DFT results

| formula | space group | case | functional | remark | result |
|---|---|---|---|---|---|
| bismuth oxysulfide | Pnnm | - | GGA-PBEsol | - | V/N 17.4 Å^3/atom |
| In3BN2P2 | P-4m2 | -1.5% biaxial strain in the (001) plane | r2SCAN meta-GGA | - | V/N 16.5 Å^3/atom |
| AgAu5Sn2 | I4/mmm | - | HSE06 hybrid DFT | - | V/N 19.0 Å^3/atom |
| Ca3CoC4 | C2/m | -1% biaxial strain in the (100) plane | r2SCAN meta-GGA | - | unit-cell parameter a 15.32 Å; b lattice parameter 3.552 Å; c 4.566 Å; theoretical density 3.118 g cm⁻³; mean nearest-neighbour distance 1.836 Å; shortest Co nearest-neighbour distance 1.799 Å |
| ZrV3Co2 | Fmm2 | - | MACE-MPA-0 (machine-learned potential) | - | V/N 14.0 Å^3/atom |
| TiCo2Pt | P4/mmm | -0.75% biaxial strain in the (001) plane | r2SCAN meta-GGA | doubtful | lowest zone-center optical phonon frequency (negative if imaginary) 145.7 1/cm |
| GeSi10C | P3m1 | -1% biaxial strain in the (0001) plane | GGA-PBEsol | - | E(ε) − E(0) 2.331 meV atom⁻¹; avg. in-plane stress (+ = tension) -2.053 GPa |
| MgTiAu2 | P6_3/mmc | on the lattice of MgScAu2 | r2SCAN meta-GGA | doubtful | phonon contribution to the basal-plane electrical resistivity at 300 K 158.2 micro-ohm cm; ρc (phonon-limited, 300 K) 141.9 micro-ohm cm; EPC constant λ 0.343; conduction-electron mean free path at 300 K 4.104 nm |